DFT results

At the r²SCAN+D3(BJ) level, As₂OSeS (C2/m, no. 12) shows an electron effective mass of 0.35 electron masses.

At the r²SCAN+rVV10 level, a 2D sheet of GeI₂ (P6₃mc, no. 186) (layer number N = 1) shows an electron effective mass of 0.24 electron masses.

At the r²SCAN level, CsLaTeS (P1) (remark: doubtful) shows an electron effective mass of 0.61 electron masses.

At the r²SCAN level, ordered Cd₀.₂Hg₀.₄Zn₀.₄Se (R3m, no. 160) (remark: doubtful: the gap is so narrow that the bands may be inverted) shows an electron effective mass of 0.04 electron masses.